Computed values

Crystal	Symmetry	System	Method	Remark	Result
silicon carbide	P63mc, No. 186	Si-site Sn at the C core of the vacancy-type Frank partial dislocation, 4H polytype, b = 1/4[0001], u = ⟨11-20⟩, stacking-fault plane (0001), lowest-energy core model found, linear defect density 1 per 12.3 Å	r2SCAN	this method missed its lab check in Si	segregation energy to the dislocation with EF at VBM + 0.57 eV, sign chosen so that positive means attraction 1.86 eV; segregation energy to the dislocation with EF at VBM + 1.74 eV, sign chosen so that positive means attraction 1.44 eV
Si	Fd-3m	Au on Si's site at the perfect 60° dislocation, Burgers vector 1/2⟨110⟩, line along ⟨110⟩, glide plane (111), core structure: glide set, with a 5/7 ring and its core atoms paired along the line, one defect per 15.4 Å of line	r2SCAN	this method missed its lab check	segregation energy to the dislocation with EF at VBM + 0.21 eV, sign chosen so that positive means attraction 1.71 eV; segregation energy to the dislocation with EF at VBM + 0.34 eV, sign chosen so that positive means attraction 1.59 eV